{"compound": "Fe2CoSn", "space_group": "F-43m, No. 216", "method": "DFT-PBEsol", "near-Fermi-level density of states (DOS, window half-width ≈ 0.4 eV) [states/eV per atom]": 0.736, "spin polarisation of the electronic states near the Fermi level [%]": -23.24, "largest local magnetic moment (spin contribution) [Bohr magnetons]": 2.727}
{"compound": "TiNi3Si4", "space_group": "Pmc2_1, No. 26", "system": "neutral nickel vacancy (V(Ni)) (12-fold site), 32-atom supercell", "method": "DFT-r2SCAN", "near-Fermi-level density of states (DOS, window half-width ≈ 0.4 eV) [states/eV per atom]": 0.408}
{"compound": "Ge2Si3C5", "space_group": "Imm2", "method": "DFT (LDA)", "volume [Å³ per atom]": 11.8}
{"compound": "TiTaSn", "space_group": "I4/mmm, No. 139", "method": "DFT-HSE06", "remark": "doubtful: it includes the strain energy of another functional's geometry", "formation enthalpy [eV atom⁻¹]": -0.24}
{"compound": "HfRhSi", "system": "(100) film, about 13 Å thick, with Ti for the outermost Hf", "method": "DFT-PBEsol", "mean NN distance [angstrom]": 2.484, "out-of-plane distance between the outermost atoms [angstrom]": 11.85, "substituent–host nearest-neighbor distance in the film [angstrom]": 2.493}
{"compound": "Hg2Zn4STe5", "space_group": "Cm, No. 8", "system": "neutral mercury-on-zinc antisite defect (Hg(Zn)) (site 4 of 4), 36-atom supercell", "method": "TPSSh", "calculated maximum gap around the Fermi energy [eV]": 0.858, "calculated energy separation between the highest filled and lowest empty states [eV]": 0.858}
{"compound": "ordered Hf0.2Ti0.8C", "space_group": "C2/m, No. 12", "method": "PET-OMat-S (machine-learned potential)", "volume [Å³ per atom]": 10.7}
{"compound": "Sr2Pt4Si3", "space_group": "C2, No. 5", "system": "neutral helium at an interstitial site (He(i)), 36-atom supercell", "method": "DFT-HSE06", "near-Fermi-level density of states (DOS, window half-width ≈ 0.4 eV) [states/eV per atom]": 0.399}
{"compound": "CsHg2InSe4", "space_group": "I222, No. 23", "method": "DFT-PBEsol", "Debye characteristic temperature from elastic data [K]": 120.6}
{"compound": "CuInSnTeSe3", "space_group": "P1, No. 1", "method": "DFT-HSE06", "ΔH_mix relative to CuInSnTe4 (I-4) and CuInSnSe4 (I-4) [meV atom⁻¹]": 6.444}
{"compound": "Mg5ZnO6", "space_group": "R32, No. 155", "system": "hydrogen-for-oxygen substitution (H(O)) (site 1 of 3), 1 in every 24 substituted", "method": "r²SCAN+rVV10", "substitution energy [eV]": 6.99}
{"compound": "(001)-oriented YNi2Zn4 surface", "space_group": "P4_2/mnm, No. 136", "system": "8.0 Å thick film", "method": "DFT-r2SCAN", "E_surf [J m-2]": 1.49}
{"compound": "ZrTaCo4", "space_group": "F-43m, No. 216", "method": "DFT-PBEsol", "calculated E_gap [eV]": 0.00}
{"compound": "CuHg2AlTe4", "space_group": "Pmn2_1, No. 31", "method": "DFT-r2SCAN", "calculated maximum gap around the Fermi energy [eV]": 0.482, "calculated energy separation between the highest filled and lowest empty states [eV]": 0.482}
{"compound": "K4Ta3NbO12", "space_group": "Im-3m", "system": "neutral K vacancy, 40-atom cell, from the pure elements", "method": "MACE-MPA-0 (machine-learned potential)", "energy of formation [eV]": 3.32}
{"compound": "MgCdSi2P4", "space_group": "I-4", "system": "Ge substituting for Si (site 1 of 2), 1 in 8", "method": "PBEsol+D3(BJ)", "remark": "doubtful: it includes the strain energy of another functional's geometry", "substitution energy [eV]": 0.56}
{"compound": "YSc3GaN5", "space_group": "Imm2, No. 44", "method": "DFT-r2SCAN", "volume [Å³ per atom]": 11.8}
{"compound": "(010)-oriented AgBi2S3F surface", "space_group": "P2_1/m, No. 11", "system": "3.9 Å thick film", "method": "DFT-r2SCAN", "ionization potential (IP) [eV]": 5.69}
{"compound": "Nb3Au2", "space_group": "I4/mmm, No. 139", "system": "germanium-for-gold substitution (Ge(Au)), 1 in every 10 substituted", "method": "DFT-r2SCAN", "near-Fermi-level density of states (DOS, window half-width ≈ 0.4 eV) [states/eV per atom]": 0.566}
{"compound": "Hf3Zr3In", "space_group": "P6_3/m, No. 176", "system": "titanium-for-zirconium substitution (Ti(Zr)), 1 in every 12 substituted", "method": "r²SCAN-L", "remark": "doubtful: it includes the strain energy of another functional's geometry", "substitution energy [eV]": 0.26}
{"compound": "YCo2BGe", "system": "(100) thin film, thickness: approx. 7 Å, indexing: ordered cell, substitution: Pt for outermost Co", "method": "DFT-PBEsol", "work function φ [eV]": 4.18}
{"compound": "IrCu3Al6", "system": "(11-20) film, about 8 Å thick, with Co for the outermost Al", "method": "DFT (LDA)", "near-Fermi-level density of states (DOS, window half-width ≈ 0.2 eV) [states/eV per atom]": 0.824, "spin polarisation of the electronic states near the Fermi level [%]": -45.87, "largest local magnetic moment (spin contribution) [Bohr magnetons]": 1.524}
{"compound": "1T-TiTe2", "space_group": "P-3m1", "method": "HSE06+D3(BJ)", "near-Fermi-level density of states (DOS, window half-width ≈ 0.4 eV) [states/eV per atom]": 0.322}
{"compound": "(100)-oriented Mg3Hf2TaN6 surface", "space_group": "C2/m, No. 12", "system": "6.6 Å thick film", "method": "DFT-PBEsol", "work function φ [eV]": 2.39}
{"compound": "CuAsSe2", "system": "(100) thin film, roughly 8 angstroms thick, using the ordered phase's crystallographic axes", "method": "DFT-PBEsol", "ionization potential (IP) [eV]": 4.88}
{"compound": "MgCu2SiSe4", "space_group": "Pmn2_1, No. 31", "system": "indium-for-silicon substitution (In(Si)), 1 in every 4 substituted", "method": "r²SCAN+rVV10", "substitution energy [eV]": 0.07}
{"compound": "InGa3Sc2N6", "space_group": "R3, No. 146", "method": "PET-OMat-S (machine-learned potential)", "bulk modulus K [GPa]": 140}
{"compound": "(10-11)-oriented BaCa2Mg2Sn2 surface", "space_group": "R-3m, No. 166", "system": "13.0 Å thick film", "method": "HISS", "calculated E_gap [eV]": 0.00}
{"compound": "MnBiSe2Br", "space_group": "Pnma, No. 62", "method": "MACE-MPA-0 (machine-learned potential)", "remark": "not the ground state", "formation enthalpy [eV atom⁻¹]": -0.59}
{"compound": "zircon (ZrSiO4)", "system": "gallium-for-silicon substitution (Ga(Si)), 1 in every 6 substituted", "method": "DFT-PBEsol", "substitution energy [eV]": 6.02}
{"compound": "NiAgAl2", "space_group": "P4/mmm", "system": "(110) surface, 10.2 Å film", "method": "TM", "calculated E_gap [eV]": 0.00}
{"compound": "RuFeTe4", "space_group": "P2/m, No. 10", "system": "neutral tellurium vacancy (V(Te)) (4-fold site), relative to the pure elements, supercell of 24 atoms", "method": "DFT (LDA)", "remark": "doubtful: it includes the strain energy of another functional's geometry", "energy of formation [eV]": 4.03}